DFT results

DFT (PBEsol) predicts that TaPO5 (space group No. 129) (at 10 GPa) has a minimum optical phonon frequency ω_min at the Γ point (imaginary modes negative) of -111.4 cm⁻¹, a relative permittivity εr (electronic contribution, averaged over directions) of 4.164, a long-wavelength refractive index n∞ averaged over polarisation directions of 2.041 and a signed birefringence (nε − nω) of 0.105.
MACE-MPA-0 (machine-learned potential) gives YZrPtPd (space group No. 216) a minimum optical phonon frequency ω_min at the Γ point (imaginary modes negative) of 20.64 cm⁻¹.
DFT (PBEsol) predicts that WVSiGe3 (space group No. 38) has a minimum optical phonon frequency ω_min at the Γ point (imaginary modes negative) of 134.7 cm⁻¹, an electron-phonon interaction constant lambda of 0.199 and a 300 K electron mean free path of 10.79 nm.
DFT (PBEsol) predicts that tetragonal Cu2CdGeSe4 (uniaxially strained by +1.6% along [100]) has a minimum optical phonon frequency ω_min at the Γ point (imaginary modes negative) of 43.11 cm⁻¹.
DFT (r2SCAN) gives KLaCs2I6 (space group No. 146) a minimum optical phonon frequency ω_min at the Γ point (imaginary modes negative) of 10.98 cm⁻¹, a relative permittivity εr (electronic contribution, averaged over directions) of 2.999, a long-wavelength refractive index n∞ averaged over polarisation directions of 1.732 and a signed birefringence (nε − nω) of -0.003.
hybrid DFT (HSE06) predicts that AgCuF6 (space group No. 148) has a minimum optical phonon frequency ω_min at the Γ point (imaginary modes negative) of 117.6 cm⁻¹.
DFT (PBEsol) gives SrCaAl2Si2O8F2 (space group No. 5) (ε_biax = -2.25% in the (010) plane, all other strains zero) a minimum optical phonon frequency ω_min at the Γ point (imaginary modes negative) of 64.00 cm⁻¹, a relative permittivity εr (electronic contribution, averaged over directions) of 3.004 and a long-wavelength refractive index n∞ averaged over polarisation directions of 1.733.
DFT (r2SCAN) predicts that K3AgCl4 (space group No. 65) has a minimum optical phonon frequency ω_min at the Γ point (imaginary modes negative) of 31.52 cm⁻¹, a relative permittivity εr (electronic contribution, averaged over directions) of 2.617 and a long-wavelength refractive index n∞ averaged over polarisation directions of 1.618.